First-principles data

Li2ZnSi (F-43m) by SCAN -> E_form -0.27 eV/atom
CdSnCl6 (R-3) by TM -> mean atomic volume 24.2 Å3/atom
InAl4P4As (R3m) by PET-MAD-S 1.6+D3(BJ) (machine-learned potential) (remark: without LO-TO splitting) -> top zone-centre optical mode 479 cm^-1
NiAl2 (Pnnm), at the lattice parameters of NiSi2 by DFT-HSE06 -> density of states within about 0.4 eV of the Fermi energy 0.371 states/eV per atom, maximum phonon frequency at Γ (simulation cell) 471.6 cm^-1
CsNaZn2P2 (P-3m1) by DFT-PBEsol -> calculated direct gap E_g,dir 0.910 eV
YAgF4 (P4/mmm) by DFT-PBEsol -> index of refraction at 193 nm 1.920, extinction coefficient at 193 nm 0.259, n_avg (long-wavelength limit, mean over directions) 1.665, extraordinary minus ordinary refractive index 0.007
ZrIrPtZn (I-4m2) by DFT-r2SCAN -> E_form -0.86 eV/atom
Ca2AlTaO6 (Fm-3m) by SCAN+rVV10 -> E_form -3.42 eV/atom
LiRhF4 (Cmmm), +2.4% uniaxial strain along [010] by DFT-r2SCAN -> calculated band gap 1.67 eV
RbMg3ZnPAs2 (Pmm2) by DFT-PBEsol (remark: doubtful: two programs disagree under PBEsol) -> Poisson's ratio (Voigt–Reuss–Hill average) 0.320, transverse elastic wave velocity in the polycrystal 1.895 km/s, elastic Debye temperature θ_D 219.6 K
V4NiPd (Cmmm), (001)-plane biaxial strain: +3%, cell clamped out of plane by DFT-HSE06 (remark: without LO-TO splitting) -> top zone-centre optical mode 296 cm^-1
gallium sesquioxide (Pbcn), +2% strain along [001], no Poisson relaxation by GW (G0W0 from r²SCAN) -> calculated band gap 4.39 eV; vs observed: unstrained Ga2O3 (monoclinic, C2/m): band gap = 4.9 eV
TiTaMo2 (F-43m) by PET-OMAD-S (machine-learned potential) -> polycrystalline shear modulus in the Voigt-Reuss-Hill approximation 46.53 GPa, modulus of elasticity (Hill average) 129.4 GPa, single-crystal elastic constant C11 276.6 GPa, single-crystal elastic constant C12 156.0 GPa, single-crystal elastic constant C44 39.10 GPa, Poisson's ratio (Voigt–Reuss–Hill average) 0.390
BaSrMgB2O6 (Cm) by MACE-MPA-0 (machine-learned potential) -> wavenumber of the lowest-lying optical phonon at the Brillouin zone centre (negative if imaginary) 69.04 cm^-1
CsRbLi4BiSb (Pmm2), under 8 GPa by DFT-PBEsol -> wavenumber of the lowest-lying optical phonon at the Brillouin zone centre (negative if imaginary) 52.79 cm^-1
Li2ReBr2Cl4 (P-1) by DFT-HSE06 (remark: not the ground state; doubtful: it includes the strain energy of another functional's geometry) -> energy relative to the composition-weighted average of Li2ReCl6 and Li2ReBr6 in their R-3 forms 1.065 meV per atom
Zr3PdPt2Zn3In3 (Imm2), under 5 GPa by DFT (LDA) -> density of states within about 0.4 eV of the Fermi energy 0.371 states/eV per atom
Hg2Cd4S3Se3 (P3m1) by DFT-HSE06 -> calculated direct gap E_g,dir 0.956 eV
HgIn4As4Se (R3m) by GAM -> E_form -0.12 eV/atom
monoclinic calcium dicarbide-II by DFT-HSE06 -> calculated direct gap E_g,dir 4.027 eV
TaNiIr2 (I-4m2) by MACE-MPA-0 (machine-learned potential) -> E_form -0.47 eV/atom
KMg2GaO4 (I-42m) by rSCAN (remark: doubtful: it includes the strain energy of another functional's geometry) -> E_form -2.37 eV/atom
Y3CuNi2 (P4/mmm) by DFT-r2SCAN -> density ρ 6.302 g/cm3, average nearest-neighbour interatomic distance 2.935 Å, a-axis length 3.396 Å, lattice parameter c 10.23 Å, Cu-site bond length averaged over the 8 nearest neighbours 2.985 Å
HfZrSi4C6 (Cm) by RS-DDH+SOC -> calculated band gap 1.05 eV
ZnAt2 (P-3m1) by r²SCAN+D3(BJ) -> E_form -0.63 eV/atom
Cs2RbPF6 (Fm-3m) by DFT-PBEsol -> calculated band gap 3.85 eV
RuGe (Pm-3m) by WC -> density of states within about 0.4 eV of the Fermi energy 0.244 states/eV per atom
3R-MoSe2 (R3m), +2.4% biaxial strain in the (0001) plane, other dimensions held by vdW-DF-cx -> E(ε) − E(0) 16.13 meV per atom, mean in-plane stress σ_∥ (positive = tensile) 4.976 GPa
Hg4Zn4S7Se (P3m1) by DFT-r2SCAN -> mean atomic volume 23.0 Å3/atom
Hf2Ir (I4/mmm) by AM05 -> E_form -0.63 eV/atom
CrSe2 (P-3m1) by DFT-r2SCAN -> magnetization M 0.77 μ_B/atom
Sc3GaO (Pm-3m) by DFT-r2SCAN -> bulk resistivity at room temperature 32.1 μΩ-cm